DFT results

r2SCAN on r2SCAN+rVV10 geometries run on pristine Ir(111), surface Ir atom (bonded to 9 Ir, and to Ta of the adsorbate; 0.1 Å above the adsorbate-free surface's top heavy atom; one of 2 alike) beside the adsorbed product of the step Ta(NMe2)5 → Ta(NMe2)4* + NMe2*, coverage 0.98 per nm² (remark: the product may have lower forms) finished: net Bader charge of the iridium atom in the ground state = -0.39 e, Bader charge on Ir in the core-hole state, including the charge of the hole = -0.51 e, difference between the highest and lowest initial-state Ir 4f7/2 shifts of like atoms = 0.06 eV